Calculated properties

According to r2SCAN, Ca4ScNb3N8 (space group R-3m) has a bulk modulus of 193 GPa.